First-principles data

GST124, 2D sheet, +1% in-plane uniaxial strain perpendicular to the shortest lattice vector, other dimensions fixed / r2SCAN (remark: doubtful) / conduction band minimum below the vacuum level: 4.24 eV